Within HSE06 on r²SCAN geometries, a Zn atom (bonded to 4 O; to 5 O without the defect; 3.12 Å from the defect) at an O vacancy (charge +2; the missing O was bonded to 2 In and 1 Ga; nearest metals In at 2.5 Å, Ga at 3.0 Å, In at 3.0 Å, Zn at 3.1 Å and In at 3.3 Å) in amorphous InGaZnO4 of low density (5.53 g/cm³) (remark: such values missed their lab check; a learned potential made the glass) is found to have a ⁶⁷Zn NQCC (C_Q) of 25.9 MHz.